Calculated properties

When L10 NiPt is calculated with r2SCAN, the density of states at the Fermi energy including spin-orbit interaction is 1.00 per eV per atom and the cohesive energy Ec including the spin-orbit interaction is 4.98 eV atom⁻¹. When AgB4O6F (C2) is calculated with r2SCAN (remark: signs depend on the cell's orientation), the r22 (electronic contribution) is 0.69 pm/V, the r61 (electronic contribution) is -0.73 pm/V, the r12 (electronic contribution) is -0.74 pm/V, the r43 (electronic contribution) is 0.05 pm/V, the r63 (electronic contribution) is 0.10 pm/V and the r52 (electronic contribution) is 0.13 pm/V. When LaAg2BiO2Se2 (P4mm) is calculated with r2SCAN, the position of the strongest Raman peak is 175 cm⁻¹, the percent area of the most intense Raman band is 28, the absolute Raman efficiency of the dominant peak is 3500 ×10⁻⁹ per cm per sr, the combined scattering efficiency of all Raman-active modes is 12000 ×10⁻⁹ per cm per sr and the average electronic dielectric constant is 8.98. We ran HSE06+SOC on CB electrons in lead aluminum sulfide (PbAl2S4) (Cccm) and found that its thermoelectric power at room temperature and a carrier density of 1e+18 cm⁻³ is -527 μV/K, its thermoelectric power at room temperature and a carrier density of 1e+19 cm⁻³ is -330 μV/K, its thermoelectric power at room temperature and a carrier density of 1e+20 cm⁻³ is -144 μV/K and its thermoelectric power at room temperature and a carrier density of 1e+21 cm⁻³ is -35 μV/K. We ran r2SCAN+U on Sm2Co(SO4)2(TeO3)2 (P-1) and found that its E_form is -2.1 eV atom⁻¹. We ran r2SCAN on Ag2BeSiSe4 (I-4) and found that its optical permittivity ε_opt is 6.87, its ε_ionic is 2.49, its index of refraction is 2.62, its Δn is 0.088, its below-gap reflectance is 0.201 and its electronic contribution to the polarizability is 28.2 Å³ per formula unit. We ran r2SCAN+rVV10 and r2SCAN on BaSe2 (barium diselenide) (C2/c) and found that its position of the strongest infrared absorption band is 121 cm⁻¹, its integrated intensity of the strongest infrared absorption band is 95.9 km/mol, its total IR intensity is 273 km/mol and its frequency of the highest polar LO mode is 159 cm⁻¹. When Na2Zn(SeO4)2·2H2O (P-1) is calculated with r2SCAN, the E_form is -1.2 eV atom⁻¹.